Calculated properties

Q: What does HSE06 hybrid DFT give for ThGeO₄ (P2₁/c)?
A: The calculated E_gap is 6.04 eV.